Simulation summary

[HSE06 ΔSCF on r2SCAN+rVV10 geometries] α-cristobalite SiO2(101) with OSiMe3 and OH coverages of 2.4 and 2.4 nm⁻², C atom (in C2H4O; bonded to 3 H and C) of reacted MeCHO (turned into C3H7O (with CH3 from the slab, on Si)), adsorbed at an areal density of 0.61/nm² (remark: its lab check passed, but had no case like this; one of several forms of this termination; other products may be lower): C 1s XPS binding energy referred to the vacuum level of the surface before adsorption and calibrated to a single measured peak = 289.95 eV